| compound | space group | theory | ΔHf [eV/atom] |
|---|---|---|---|
| tetragonal GeAlAsSe | P4/mmm, #123 | PET-OMAD-S (machine-learned potential) | -0.25 |